Calculated properties

layered hexagonal (held flat) Zn0.67Mg0.33O with Hf on 4.17% of the cation sites and compensating vacancies on 4.17% of the cation sites, stress-free, one quasi-random Zn28Mg16Hf2O48 cell / r2SCAN+rVV10 / mean Bader charge on Zn atoms: 1.30 e / mean Bader charge on Mg atoms: 1.74 e / mean Bader charge on Hf atoms: 2.60 e / mean Bader charge on O atoms: -1.45 e
ZnO (wurtzite), Ce content 4.17% of cation sites, compensating cation vacancies 4.17% of cation sites, zero stress, one Zn₄₄Ce₂O₄₈ special quasirandom structure (SQS) / r2SCAN+rVV10 / mean Bader charge on Zn atoms: 1.29 e / mean Bader charge on Ce atoms: 2.35 e / mean Bader charge on O atoms: -1.28 e
calcium-doped ZnS, rocksalt phase, doping level 50% of cation sites, zero stress, one Zn₂₄Ca₂₄S₄₈ special quasirandom structure (SQS) / r2SCAN+rVV10 / mean Bader charge on Zn atoms: 1.01 e / mean Bader charge on Ca atoms: 1.50 e / mean Bader charge on S atoms: -1.25 e
antipolar orthorhombic Pbca Hf₀.₅Zr₀.₅O₂ with cation fractions of 3.12% zinc and 3.12% tungsten, zero stress, one Hf₁₅Zr₁₅ZnWO₆₄ special quasirandom structure (SQS) / r2SCAN+rVV10 / mean Bader charge on Zn atoms: 1.42 e / mean Bader charge on Hf atoms: 2.73 e / mean Bader charge on Zr atoms: 2.69 e / mean Bader charge on W atoms: 3.13 e / mean Bader charge on O atoms: -1.34 e
wz-ZnO:Na,Ga with 8.33% Na and 8.33% Ga as percentages of all cation sites, zero stress, one Zn₄₀Na₄Ga₄O₄₈ special quasirandom structure (SQS) / r2SCAN+rVV10 / mean Bader charge on Zn atoms: 1.28 e
h-BN-like ZnO with 25% Ca substitution on the cation sublattice, layers constrained to be planar, lattice-matched in plane to wurtzite (0001), biaxially strained by +2%, one SQS supercell (Zn₃₆Ca₁₂O₄₈) / r2SCAN+rVV10 / mean Bader charge on Zn atoms: 1.28 e / mean Bader charge on Ca atoms: 1.51 e / mean Bader charge on O atoms: -1.34 e